Calculated properties

At the HSE level, B on C's site next to Sn on C's site in C (Fd-3m) (charge 0, spin 1/2, about C3v symmetry, nucleus: C with 4 C at 1.52 to 1.55 Å, 5.47 Å from the atom with the most spin, mean of 3 alike) shows an A(¹³C) principal value (smallest in magnitude) of 3.19 MHz, an A(¹³C) principal value (second largest in magnitude) of 3.31 MHz, a principal ¹³C hyperfine coupling constant of largest magnitude of 5.70 MHz and a core-polarization contribution to the ¹³C isotropic hyperfine coupling constant of -0.67 MHz.